Relaxed structures from a DFT study of a Ge vacancy near the interface of SiO2 on Ge(001)

They can include metastable forms and reference structures, such as a clean host or a free molecule. Learned potentials proposed many of the starting structures, and made any amorphous part.

A periodic cell (Ge95H4O71Si30, charge +2), relaxed in r2SCAN:
200
Lattice="11.3532 0 0 0 11.3532 0 -0.0758 -0.4005 28.642" pbc="T T T"
O 8.052 7.974 0.07
O 11.324 5.728 0.405
O 5.632 11.23 0.409
Ge 9.853 10.137 0.59
Ge 6.886 6.887 0.813
Ge 10.268 4.399 0.897
Ge 6.699 1.131 1.05
Ge 2.008 1.866 1.118
Ge 3.656 3.711 1.052
Ge 4.497 10.072 1.094
Ge 1.155 6.809 1.152
Ge 8.415 5.496 2.182
Ge 11.185 8.603 2.152
Ge 0.06 2.754 2.321
Ge 8.455 11.27 2.251
Ge 5.463 2.754 2.384
Ge 2.716 5.477 2.447
Ge 5.617 8.338 2.364
Ge 2.856 -0.008 2.46
Ge 9.888 1.334 3.644
Ge 9.806 7.074 3.557
Ge 7.009 4.13 3.682
Ge 1.32 9.837 3.681
Ge 7.089 9.799 3.694
Ge 4.175 6.941 3.755
Ge 1.318 4.147 3.901
Ge 4.224 1.375 3.961
Ge 11.307 -0.072 5.115
Ge 8.446 2.717 5.094
Ge 11.179 5.623 5.125
Ge 8.486 8.402 5.133
Ge 5.629 5.57 5.177
Ge 2.729 8.349 5.164
Ge 5.66 11.197 5.189
Ge 2.784 2.859 5.401
Ge 7.07 1.294 6.545
Ge 9.816 4.153 6.527
Ge 7.068 7 6.529
Ge 4.186 9.776 6.54
Ge 9.896 9.836 6.509
Ge 1.33 1.321 6.596
Ge 1.246 6.949 6.594
Ge 4.225 4.37 6.826
Ge 5.648 2.717 8.015
Ge 11.264 2.768 7.976
Ge 8.434 5.558 7.98
Ge 5.603 8.346 7.958
Ge 11.264 8.413 8.025
Ge 2.772 11.218 7.97
Ge 8.468 11.216 7.985
Ge 1.408 4.332 9.127
Ge 4.201 6.667 9.064
Ge 4.184 1.289 9.378
Ge 9.894 1.29 9.353
Ge 7.09 4.102 9.418
Ge 9.832 6.979 9.41
Ge 1.381 9.798 9.395
Ge 7.004 9.796 9.352
Ge 2.845 8.219 10.62
Ge 2.715 2.791 10.687
Ge 11.301 -0.097 10.798
Ge 8.494 2.665 10.811
Ge 5.612 5.511 10.763
Ge 11.319 5.544 10.75
Ge 8.407 8.408 10.814
Ge 5.594 11.194 10.799
Ge 1.399 6.966 12.127
Ge 4.187 9.702 12.147
Ge 7.051 1.242 12.182
Ge 1.364 1.32 12.204
Ge 4.204 4.078 12.156
Ge 9.945 4.068 12.168
Ge 6.985 6.971 12.199
Ge 9.827 9.876 12.174
Ge 8.467 5.501 13.531
Ge -0.032 8.474 13.477
Ge 5.634 2.64 13.598
Ge 2.81 5.519 13.567
Ge 2.751 11.157 13.593
Ge 8.418 -0.121 13.71
Ge 11.305 2.689 13.71
Ge 5.574 8.359 13.695
Ge 9.944 6.971 14.776
Ge 4.181 1.226 14.994
Ge 7.109 4.052 14.953
Ge 1.349 4.22 15.046
Ge 4.131 6.936 15.087
Ge 1.355 9.75 15.072
Ge 6.976 9.786 15.12
Ge 9.855 1.276 15.152
Ge 0.386 6.182 16.222
Ge 3.044 2.973 16.29
Ge 5.514 5.29 16.323
Ge 8.703 8.445 16.251
Ge 8.804 3.075 16.445
Ge 2.249 7.864 16.359
Ge 5.538 -0.115 16.531
Ge 11.027 10.906 16.5
H 9.885 4.141 16.603
O 4.283 4.126 16.813
O 9.96 9.537 16.791
O 6.612 1.031 17.332
O 8.281 7.636 17.742
O 2.443 2.332 17.826
O 6.495 5.653 17.759
O 10.854 6.054 17.755
H 2.547 8.214 17.813
O 4.614 10.407 17.806
O 8.369 2.713 18.12
O 5.707 8.052 18.107
O -0.017 -0.031 18.19
Si 6.952 7.059 18.448
Si 7.023 1.951 18.611
O 1.206 4.464 18.732
Si 5.198 9.36 18.915
O 5.874 3.006 18.975
Si 2.228 3.283 19.125
Si 0.131 5.582 19.177
O 8.983 10.639 19.304
Si 10.586 10.743 19.521
O 3.574 4.025 19.574
O 6.47 9.966 19.672
O 7.249 1.093 19.948
O 0.829 6.867 19.872
O 11.068 9.244 19.874
O 7.303 6.995 20.041
O 4.087 8.893 19.965
Si 5.056 3.776 20.117
O 10.359 4.932 20.113
Si 7.659 10.905 20.185
O 1.707 2.401 20.371
O 5.607 5.234 20.457
O 10.907 0.389 20.745
Si 0.517 8.188 20.764
O 9.568 2.62 21.193
Si 6.895 5.873 21.156
Si 9.57 4.233 21.333
O 8.055 4.765 21.297
O 1.879 8.899 21.278
Si 3.418 8.417 21.352
O 5.05 2.983 21.525
O 3.388 6.794 21.477
O 1.71 4.561 21.826
O 7.888 10.637 21.753
Si 10.473 1.452 21.877
Si 1.654 2.914 21.915
O 11.088 7.691 22.098
Si 2.692 5.711 22.474
O 0.38 2.189 22.561
O 6.496 6.4 22.643
O 4.2 9.112 22.586
O 10.31 4.602 22.731
O 2.889 2.459 22.837
Si 4.268 3.298 22.913
Si 8.213 0.058 23.138
O 9.704 0.658 23.057
O 3.902 4.865 23.155
O 7.213 1.305 23.369
O 4.88 0.175 23.55
O 1.784 6.59 23.487
Si 0.383 7.417 23.565
Si 4.367 10.039 23.903
O 5.172 2.764 24.118
Si 5.836 1.298 24.206
Si 9.92 5.165 24.19
O 8.331 5.354 24.154
Si 7.064 6.329 24.169
O 0.643 8.851 24.256
O 10.689 6.562 24.443
O 7.995 10.37 24.351
O 7.545 7.811 24.555
O 2.925 10.21 24.599
O 5.505 9.414 24.887
Si 7.103 9.256 25.104
Si 1.657 9.522 25.302
O 10.232 4.172 25.437
O 6.127 5.742 25.381
O 6.114 1.035 25.79
O 8.3 2.482 26.083
O 0.83 10.597 26.206
O 2.243 8.353 26.265
Si 9.202 3.728 26.602
H 9.562 7.771 26.683
O 7.512 9.299 26.688
Si 6.874 2.085 26.757
Si 6.531 5.007 26.784
O 6.007 3.47 26.868
O 8.163 4.954 26.967
Si 8.618 8.493 27.557
Si 0.837 10.877 27.8
Si 2.45 8.374 27.855
O 9.938 3.264 27.965
O 1.718 0.849 28.1
O 5.926 5.805 28.076
O 7.192 1.491 28.218
H 3.931 3.664 28.259
O 3.946 8.828 28.258
O 2.076 6.925 28.434
O 1.462 9.522 28.496
O 10.77 -0.281 28.555

A periodic cell (Ge95H4O71Si30, net moment 2 μB), relaxed in r2SCAN:
200
Lattice="11.3532 0 0 0 11.3532 0 -0.0758 -0.4005 28.642" pbc="T T T"
O 11.32 5.718 0.398
O 5.638 11.219 0.387
Ge 9.829 10.12 0.645
Ge 6.918 6.862 0.813
Ge 10.264 4.387 0.902
Ge 6.692 1.12 1.063
Ge 1.998 1.85 1.116
Ge 3.646 3.694 1.068
Ge 4.502 10.047 1.063
Ge 1.133 6.801 1.177
Ge 8.414 5.469 2.182
Ge 11.164 8.595 2.183
Ge 0.05 2.747 2.314
Ge 5.64 8.332 2.332
Ge 8.44 11.277 2.286
Ge 5.46 2.73 2.389
Ge 2.849 11.295 2.391
Ge 2.7 5.464 2.454
Ge 9.805 7.031 3.595
Ge 9.892 1.338 3.675
Ge 7.012 4.119 3.696
Ge 4.176 6.943 3.732
Ge 7.088 9.778 3.723
Ge 1.321 9.855 3.682
Ge 4.216 1.273 3.898
Ge 1.31 4.12 3.907
Ge 11.292 -0.069 5.145
Ge 8.463 2.725 5.122
Ge 11.204 5.631 5.136
Ge 2.733 8.387 5.109
Ge 5.602 5.543 5.156
Ge 8.467 8.372 5.152
Ge 5.665 11.18 5.195
Ge 2.768 2.696 5.269
Ge 4.165 9.783 6.546
Ge 9.886 9.82 6.542
Ge 7.071 1.293 6.565
Ge 4.172 4.149 6.633
Ge 9.855 4.171 6.569
Ge 1.329 6.97 6.577
Ge 7.018 6.97 6.552
Ge 1.321 1.331 6.652
Ge 5.626 2.706 7.989
Ge 8.427 5.562 7.984
Ge 5.572 8.356 7.959
Ge 11.289 8.412 7.991
Ge 2.764 11.217 7.984
Ge 8.487 11.24 7.979
Ge 0.031 2.902 8.082
Ge 2.622 5.45 8.086
Ge 9.921 1.361 9.337
Ge 7.012 9.797 9.331
Ge 4.151 1.32 9.385
Ge 7.038 4.132 9.411
Ge 4.148 6.925 9.365
Ge 9.902 6.932 9.386
Ge 1.351 9.822 9.421
Ge 0.091 5.396 10.645
Ge 2.647 2.819 10.697
Ge 5.598 -0.147 10.813
Ge 11.287 -0.052 10.794
Ge 8.481 2.697 10.789
Ge 5.585 5.537 10.802
Ge 2.79 8.38 10.787
Ge 8.43 8.392 10.805
Ge 1.369 6.926 12.126
Ge 1.383 1.332 12.224
Ge 7.056 1.259 12.174
Ge 4.174 4.067 12.17
Ge 9.955 4.096 12.156
Ge 6.998 6.974 12.213
Ge 4.183 9.79 12.233
Ge 9.824 9.888 12.156
Ge 8.47 5.515 13.528
Ge 11.284 8.468 13.463
Ge 5.647 2.635 13.594
Ge 2.811 5.535 13.574
Ge 2.752 -0.16 13.662
Ge 8.414 -0.115 13.703
Ge 11.294 2.686 13.698
Ge 5.574 8.377 13.697
Ge 9.927 6.983 14.794
Ge 4.184 1.265 15.029
Ge 7.093 4.065 14.963
Ge 1.343 4.219 15.045
Ge 4.137 6.951 15.1
Ge 1.333 9.744 15.071
Ge 6.975 9.791 15.126
Ge 9.854 1.277 15.157
Ge 0.381 6.179 16.203
Ge 3.05 3.012 16.291
Ge 5.503 5.306 16.316
Ge 2.235 7.859 16.345
Ge 8.697 8.459 16.257
Ge 8.795 3.067 16.426
Ge 5.536 -0.114 16.532
Ge 11.016 10.906 16.495
H 9.871 4.141 16.59
O 9.936 9.556 16.838
O 4.252 4.182 16.879
O 6.633 0.996 17.365
O 2.45 2.338 17.828
O 6.48 5.676 17.767
O 10.858 6.064 17.758
O 8.271 7.657 17.761
H 2.518 8.212 17.803
O 4.6 10.431 17.828
O 8.371 2.722 18.122
O 5.698 8.079 18.123
O -0.044 -0.02 18.203
Si 6.94 7.076 18.448
Si 7.041 1.944 18.615
O 1.26 4.509 18.724
Si 5.177 9.379 18.927
O 5.874 2.982 18.984
Si 2.218 3.277 19.12
Si 0.147 5.589 19.163
O 8.962 10.601 19.333
Si 10.567 10.737 19.522
O 3.566 3.944 19.676
O 6.428 9.992 19.719
O 0.828 6.868 19.89
O 11.074 9.247 19.886
O 7.279 1.104 19.968
O 4.067 8.894 19.978
Si 5.078 3.746 20.14
O 10.391 4.906 20.103
O 7.276 7.014 20.051
Si 7.644 10.907 20.206
O 1.602 2.414 20.339
O 5.608 5.219 20.453
O 10.869 0.372 20.766
Si 0.509 8.186 20.775
Si 6.889 5.876 21.15
O 9.559 2.623 21.205
Si 9.578 4.238 21.32
O 8.07 4.788 21.277
O 1.87 8.885 21.312
Si 3.41 8.402 21.362
O 3.381 6.776 21.479
O 5.136 2.98 21.567
O 1.681 4.553 21.836
O 7.872 10.639 21.776
Si 10.453 1.449 21.889
Si 1.624 2.906 21.887
O 11.071 7.682 22.104
Si 2.677 5.694 22.471
O 0.372 2.173 22.573
O 6.486 6.384 22.646
O 4.197 9.08 22.604
O 2.897 2.429 22.744
O 10.311 4.606 22.722
Si 4.266 3.273 22.904
O 9.676 0.674 23.08
Si 8.189 0.062 23.16
O 3.88 4.835 23.15
O 7.18 1.302 23.39
O 1.776 6.581 23.486
O 4.865 0.142 23.571
Si 0.372 7.405 23.568
Si 4.357 10.004 23.925
O 5.105 2.725 24.149
O 8.328 5.346 24.141
Si 5.806 1.276 24.233
Si 9.915 5.15 24.187
Si 7.06 6.318 24.172
O 0.627 8.841 24.252
O 10.687 6.544 24.449
O 7.976 10.367 24.368
O 7.544 7.803 24.553
O 2.915 10.172 24.618
O 5.499 9.384 24.906
Si 7.1 9.24 25.126
Si 1.634 9.497 25.317
O 10.225 4.139 25.415
O 6.126 5.728 25.382
O 6.104 1.011 25.809
O 8.303 2.449 26.078
O 0.809 10.581 26.205
O 2.199 8.315 26.27
Si 9.205 3.699 26.596
H 9.637 7.896 26.657
O 7.508 9.282 26.703
Si 6.88 2.062 26.77
Si 6.533 4.988 26.789
O 6.013 3.448 26.853
O 8.166 4.927 26.936
Si 8.645 8.502 27.572
Si 0.81 10.865 27.805
Si 2.437 8.358 27.861
O 9.947 3.255 27.953
O 1.677 0.848 28.085
O 5.93 5.77 28.084
O 7.207 1.472 28.223
O 3.942 8.816 28.212
H 3.927 3.65 28.276
O 10.739 -0.313 28.549
O 2.071 6.92 28.462
O 1.454 9.515 28.489
O 8.04 7.435 28.603

A periodic cell (Ge95H4O71Si30, charge -1, net moment 1 μB), relaxed in r2SCAN:
200
Lattice="11.3532 0 0 0 11.3532 0 -0.0758 -0.4005 28.642" pbc="T T T"
O 11.296 5.719 0.405
O 5.622 11.204 0.399
Ge 9.8 10.117 0.66
Ge 6.896 6.856 0.804
Ge 10.246 4.38 0.907
Ge 6.639 1.121 1.102
Ge 1.962 1.843 1.123
Ge 3.615 3.682 1.09
Ge 4.477 10.044 1.081
Ge 1.108 6.792 1.204
Ge 8.388 5.453 2.179
Ge 11.136 8.589 2.204
Ge 0.019 2.735 2.333
Ge 5.62 8.322 2.34
Ge 8.415 11.285 2.297
Ge 2.815 11.296 2.414
Ge 5.388 2.71 2.458
Ge 2.673 5.447 2.48
Ge 9.771 7.013 3.602
Ge 9.866 1.325 3.705
Ge 6.992 4.108 3.696
Ge 4.157 6.935 3.739
Ge 7.059 9.78 3.726
Ge 1.297 9.857 3.701
Ge 1.28 4.103 3.936
Ge 4.126 1.259 3.979
Ge 2.707 8.387 5.117
Ge 11.276 -0.067 5.195
Ge 8.455 2.738 5.153
Ge 5.594 5.521 5.153
Ge 11.164 5.594 5.173
Ge 8.447 8.362 5.154
Ge 5.64 11.182 5.222
Ge 2.632 2.67 5.397
Ge 7.009 6.955 6.537
Ge 4.142 9.78 6.55
Ge 7.082 1.266 6.583
Ge 4.169 4.137 6.616
Ge 9.897 4.083 6.64
Ge 1.327 6.955 6.569
Ge 9.851 9.805 6.554
Ge 1.11 1.36 6.861
Ge 8.533 -0.09 8.03
Ge 5.623 2.691 7.974
Ge 2.699 5.501 8.038
Ge 8.445 5.543 7.994
Ge 5.59 8.368 7.982
Ge 11.285 8.399 7.982
Ge 2.731 11.218 8.02
Ge 10.195 1.509 8.986
Ge 1.125 3.867 9.085
Ge 7.036 9.804 9.336
Ge 4.19 1.275 9.399
Ge 7.053 4.111 9.391
Ge 4.186 6.934 9.36
Ge 9.876 6.954 9.405
Ge 1.35 9.792 9.433
Ge 8.599 2.66 10.645
Ge 11.259 -0.013 10.697
Ge 2.717 2.745 10.715
Ge 0.009 5.465 10.704
Ge 5.611 5.526 10.795
Ge 2.814 8.369 10.79
Ge 8.432 8.404 10.79
Ge 5.631 11.196 10.79
Ge 7.127 1.272 12.104
Ge 9.922 4.079 12.145
Ge 1.383 6.945 12.136
Ge 9.844 9.911 12.125
Ge 1.373 1.291 12.195
Ge 4.199 4.07 12.163
Ge 7.013 6.971 12.204
Ge 4.201 9.795 12.225
Ge 11.315 8.497 13.44
Ge 5.694 2.648 13.539
Ge 8.467 5.499 13.52
Ge 2.754 -0.156 13.643
Ge 2.812 5.52 13.557
Ge 8.427 -0.111 13.666
Ge 11.307 2.681 13.665
Ge 5.584 8.373 13.678
Ge 9.94 6.994 14.757
Ge 4.218 1.276 14.987
Ge 7.1 4.061 14.965
Ge 1.346 4.208 15.031
Ge 9.868 1.271 15.132
Ge 4.144 6.943 15.072
Ge 1.35 9.755 15.073
Ge 6.989 9.793 15.107
Ge 0.387 6.181 16.169
Ge 8.71 8.458 16.229
Ge 3.067 3.009 16.261
Ge 5.5 5.299 16.302
Ge 2.244 7.852 16.321
Ge 8.81 3.057 16.407
Ge 5.541 -0.115 16.503
Ge 11.022 10.904 16.487
H 9.887 4.127 16.584
O 9.955 9.541 16.833
O 4.239 4.195 16.885
O 6.639 0.981 17.363
O 10.872 6.064 17.737
O 8.274 7.65 17.735
O 2.46 2.333 17.803
O 6.467 5.681 17.762
H 2.528 8.182 17.785
O 4.599 10.441 17.815
O 8.386 2.71 18.11
O 5.706 8.096 18.11
O 11.29 -0.022 18.206
Si 6.942 7.082 18.423
Si 7.055 1.937 18.598
O 1.285 4.518 18.709
Si 5.168 9.388 18.912
O 5.89 2.981 18.972
Si 2.224 3.268 19.092
Si 0.157 5.587 19.138
O 8.942 10.574 19.336
Si 10.547 10.724 19.514
O 3.57 3.907 19.689
O 6.398 10.002 19.739
O 0.826 6.863 19.883
O 11.06 9.237 19.889
O 7.287 1.107 19.962
O 7.272 7.02 20.031
O 4.053 8.888 19.957
Si 5.091 3.734 20.129
O 10.405 4.896 20.082
Si 7.629 10.906 20.206
O 1.574 2.411 20.303
O 5.606 5.214 20.443
O 10.842 0.354 20.768
Si 0.502 8.176 20.77
Si 6.889 5.88 21.126
O 9.553 2.622 21.186
Si 9.581 4.237 21.295
O 8.076 4.798 21.252
Si 3.403 8.396 21.343
O 1.862 8.878 21.308
O 3.375 6.77 21.464
O 5.167 2.974 21.562
O 1.672 4.546 21.817
O 7.858 10.648 21.78
Si 10.44 1.447 21.877
Si 1.615 2.898 21.851
O 11.068 7.666 22.101
O 0.369 2.165 22.55
Si 2.672 5.683 22.45
O 6.488 6.391 22.624
O 4.192 9.074 22.587
O 2.899 2.415 22.688
O 10.306 4.595 22.705
Si 4.264 3.259 22.878
O 9.657 0.695 23.08
O 3.875 4.82 23.125
Si 8.175 0.07 23.163
O 7.156 1.299 23.407
O 1.776 6.564 23.475
O 4.846 0.127 23.581
Si 0.368 7.382 23.564
Si 4.352 9.98 23.92
O 5.07 2.708 24.144
O 8.319 5.337 24.116
Si 7.062 6.323 24.149
Si 5.779 1.265 24.246
Si 9.904 5.126 24.173
O 0.62 8.815 24.256
O 10.688 6.513 24.444
O 7.975 10.371 24.371
O 7.564 7.803 24.526
O 2.913 10.127 24.623
O 5.504 9.359 24.886
Si 7.107 9.23 25.117
Si 1.625 9.468 25.327
O 10.193 4.104 25.395
O 6.12 5.748 25.358
O 6.067 1.009 25.824
O 8.271 2.425 26.105
O 0.805 10.565 26.201
O 2.175 8.286 26.287
Si 9.181 3.682 26.595
H 9.643 7.911 26.665
O 7.501 9.266 26.695
Si 6.833 2.07 26.786
O 5.977 3.465 26.81
Si 6.514 4.999 26.767
O 8.146 4.918 26.913
Si 8.638 8.497 27.58
Si 0.784 10.851 27.805
O 9.938 3.257 27.946
Si 2.412 8.346 27.881
O 1.649 0.832 28.089
O 5.91 5.776 28.061
O 3.912 8.829 28.219
O 7.113 1.524 28.263
H 3.931 3.634 28.305
O 10.701 -0.327 28.522
O 2.064 6.91 28.494
O 1.418 9.499 28.492
O 8.028 7.401 28.576

A periodic cell (Ge95H4O71Si30), relaxed in r2SCAN:
200
Lattice="11.3532 0 0 0 11.3532 0 -0.0758 -0.4005 28.642" pbc="T T T"
O 11.292 5.737 0.423
O 5.622 11.204 0.409
Ge 9.806 10.113 0.655
Ge 6.893 6.859 0.803
Ge 10.252 4.383 0.9
Ge 6.636 1.124 1.108
Ge 1.969 1.844 1.12
Ge 3.626 3.682 1.101
Ge 4.473 10.044 1.076
Ge 1.117 6.796 1.22
Ge 8.389 5.446 2.175
Ge 11.135 8.585 2.225
Ge 0.022 2.736 2.329
Ge 5.612 8.318 2.336
Ge 8.417 11.282 2.293
Ge 2.808 11.295 2.413
Ge 5.386 2.701 2.485
Ge 2.673 5.439 2.492
Ge 9.763 6.995 3.609
Ge 9.869 1.327 3.702
Ge 7.003 4.111 3.702
Ge 4.156 6.934 3.737
Ge 7.056 9.775 3.713
Ge 1.292 9.871 3.715
Ge 1.274 4.096 3.942
Ge 4.102 1.255 3.994
Ge 5.598 5.521 5.147
Ge 2.709 8.391 5.11
Ge 8.439 8.352 5.144
Ge 11.269 -0.05 5.216
Ge 8.469 2.73 5.169
Ge 11.169 5.577 5.199
Ge 5.633 11.171 5.209
Ge 2.613 2.671 5.422
Ge 7.006 6.953 6.531
Ge 4.145 9.774 6.544
Ge 9.851 9.784 6.534
Ge 7.066 1.26 6.566
Ge 4.18 4.135 6.603
Ge 1.332 6.967 6.561
Ge 9.87 4.098 6.685
Ge 1.091 1.371 6.928
Ge 5.626 2.689 7.971
Ge 2.747 5.542 8.008
Ge 8.425 5.562 8.017
Ge 5.59 8.366 7.979
Ge 11.283 8.394 7.98
Ge 2.743 11.204 8.02
Ge 8.486 11.208 7.987
Ge 10.119 1.406 8.96
Ge 1.197 3.94 9.049
Ge 7.016 9.789 9.349
Ge 4.194 1.27 9.386
Ge 7.042 4.112 9.393
Ge 4.202 6.947 9.373
Ge 9.87 6.966 9.409
Ge 1.355 9.784 9.423
Ge 8.611 2.663 10.625
Ge 11.271 -0.025 10.695
Ge 2.719 2.736 10.699
Ge 0.007 5.463 10.688
Ge 5.611 5.527 10.804
Ge 2.815 8.373 10.793
Ge 8.429 8.405 10.8
Ge 5.625 11.199 10.794
Ge 7.132 1.266 12.093
Ge 9.933 4.073 12.134
Ge 1.388 6.943 12.13
Ge 9.835 9.916 12.126
Ge 1.366 1.303 12.186
Ge 4.189 4.075 12.159
Ge 7.011 6.972 12.212
Ge 4.198 9.798 12.228
Ge 11.315 8.495 13.435
Ge 5.693 2.646 13.528
Ge 8.473 5.492 13.512
Ge 2.752 -0.15 13.638
Ge 2.81 5.522 13.56
Ge 8.429 -0.105 13.671
Ge 11.309 2.686 13.669
Ge 5.584 8.377 13.683
Ge 9.937 6.995 14.752
Ge 4.216 1.278 14.984
Ge 7.098 4.061 14.956
Ge 1.345 4.215 15.034
Ge 9.868 1.279 15.135
Ge 4.143 6.948 15.074
Ge 1.347 9.762 15.066
Ge 6.986 9.801 15.107
Ge 0.384 6.19 16.174
Ge 8.706 8.46 16.225
Ge 3.068 3.014 16.263
Ge 5.505 5.304 16.299
Ge 2.243 7.862 16.321
Ge 8.806 3.065 16.409
Ge 5.537 -0.113 16.509
Ge 11.022 10.909 16.49
H 9.879 4.139 16.578
O 9.964 9.535 16.809
O 4.244 4.198 16.875
O 6.633 0.996 17.348
O 6.479 5.685 17.747
O 10.868 6.064 17.733
O 8.274 7.659 17.73
O 2.46 2.335 17.797
H 2.528 8.204 17.781
O 4.597 10.437 17.81
O 8.384 2.71 18.104
O 5.702 8.093 18.104
O 11.29 -0.024 18.203
Si 6.942 7.086 18.421
Si 7.05 1.941 18.596
O 1.289 4.523 18.694
Si 5.168 9.385 18.913
O 5.89 2.988 18.967
Si 2.222 3.271 19.09
Si 0.159 5.585 19.137
O 8.945 10.579 19.33
Si 10.55 10.724 19.518
O 3.571 3.906 19.682
O 6.405 10 19.726
O 0.825 6.864 19.877
O 11.06 9.236 19.883
O 7.281 1.104 19.953
O 7.275 7.022 20.025
O 4.056 8.887 19.958
Si 5.092 3.739 20.129
O 10.409 4.885 20.074
Si 7.631 10.906 20.203
O 1.567 2.417 20.297
O 5.606 5.222 20.429
O 10.847 0.355 20.768
Si 0.502 8.177 20.768
Si 6.89 5.881 21.12
O 9.55 2.618 21.183
O 8.077 4.797 21.238
Si 9.58 4.233 21.289
Si 3.403 8.396 21.346
O 1.863 8.879 21.303
O 3.374 6.77 21.465
O 5.174 2.983 21.563
Si 1.615 2.899 21.848
O 1.673 4.547 21.813
O 7.856 10.652 21.778
Si 10.441 1.447 21.878
O 11.068 7.667 22.098
O 0.37 2.167 22.548
Si 2.671 5.682 22.452
O 6.49 6.389 22.617
O 4.19 9.074 22.589
O 2.903 2.413 22.676
O 10.305 4.595 22.698
Si 4.266 3.259 22.878
O 9.657 0.694 23.079
O 3.873 4.819 23.127
Si 8.175 0.069 23.164
O 7.154 1.294 23.416
O 1.772 6.562 23.476
O 4.842 0.122 23.597
Si 0.365 7.379 23.562
Si 4.354 9.973 23.927
O 5.067 2.706 24.145
O 8.314 5.323 24.114
Si 7.065 6.32 24.142
Si 9.901 5.123 24.166
Si 5.776 1.263 24.254
O 0.617 8.81 24.261
O 10.681 6.511 24.44
O 7.979 10.366 24.371
O 7.576 7.797 24.519
O 2.919 10.109 24.641
O 5.511 9.348 24.887
Si 7.113 9.221 25.11
Si 1.622 9.456 25.332
O 10.191 4.102 25.392
O 6.121 5.754 25.357
O 6.063 1.014 25.836
O 8.269 2.427 26.121
O 0.805 10.555 26.212
O 2.159 8.271 26.3
Si 9.181 3.687 26.592
H 9.645 7.871 26.676
O 7.509 9.247 26.692
Si 6.827 2.078 26.793
O 5.974 3.475 26.817
Si 6.517 5.006 26.762
O 8.148 4.924 26.919
Si 8.643 8.481 27.576
Si 0.79 10.847 27.811
O 9.949 3.268 27.943
Si 2.413 8.344 27.887
O 1.657 0.831 28.092
O 5.917 5.79 28.058
O 3.914 8.837 28.214
O 7.098 1.544 28.28
H 3.961 3.645 28.325
O 10.715 -0.325 28.546
O 2.084 6.913 28.525
O 1.422 9.497 28.508
O 8.038 7.423 28.62
